With HSE, we obtain for Mn₂CrGeN in I4/mcm a magnetic moment of 1.3 Bohr magnetons per atom. Calculations on a Ni_Ag center in Pt₆AgIn in P4/mmm (1-in-4 replacement) with AM05 (remark: doubtful: it includes the strain energy of another functional's geometry) yield an energy of substitution of -0.3 eV. Calculations on Zn₂₅Fe₂Se₂₇ in Imm2 (closely spaced impurity pair) with r2SCAN+rVV10 yield a net magnetic moment of the simulation cell (spin only) of 8 μB and a largest atomic spin magnetic moment of 3.441 μB. Calculations on a La_Ba center (5-fold site) in Ba₂OFAt in C2/m (1-in-12 replacement) with r²SCAN yield a cell length a of 14.27 angstrom, a b lattice parameter of 4.406 angstrom, a c-axis length of 10.77 angstrom, a mean distance between the dopant and its 5 nearest neighbours of 2.434 angstrom and a per-atom volume change ΔV/V0 of -0.776 %. With v2-sregTM, we obtain for a (001) film of Ti₃Ni (~8 Å thick, outermost Ni replaced by Pt) (remark: doubtful) a workfunction of 4.2 eV. With GGA-PBEsol, we obtain for titanium(II) sulfide (TiS) in P6₃/mmc a D(E) averaged from about 0.4 eV below to about 0.4 eV above EF of 0.555 states/eV per atom. With GGA-PBEsol, we obtain for a Ga_Pb center in Ca₅Pb₃ in P6₃/mcm (1-in-12 replacement) an energy of substitution of 0.6 eV. Calculations on Hf₃SnO₈ in P4̄3m with WC (remark: doubtful: it includes the strain energy of another functional's geometry) yield a ΔEf of -3.1 eV atom⁻¹. With GGA-PBEsol, we obtain for a Si_As center (5-fold site) in Sr₂Pd₄PAs₃ in P4̄m2 (1-in-12 replacement) a D(E) averaged from about 0.4 eV below to about 0.4 eV above EF of 0.468 states/eV per atom. With HSE, we obtain for a neutral V_Rh center (4-fold site) in MnRh₆SiAs₃ in P6̄m2 (supercell of 33 atoms) a D(E) averaged from about 0.4 eV below to about 0.4 eV above EF of 0.321 states/eV per atom, a spin polarization near EF of -1.78 %, a net magnetic moment of the simulation cell (spin only) of 14.05 μB and a largest atomic spin magnetic moment of 4.627 μB. With r2SCAN+SOC, we obtain for a neutral Hᵢ center in Pt₂NiCuAl₂ in R3m (supercell of 24 atoms) a D(E) averaged from about 0.4 eV below to about 0.4 eV above EF of 0.490 states/eV per atom. With r²SCAN, we obtain for La₂LuScO₆ in P3m1 (remark: doubtful) a directional harmonic mean hole mass ⟨1/mh*⟩⁻¹ of 2.336 m₀.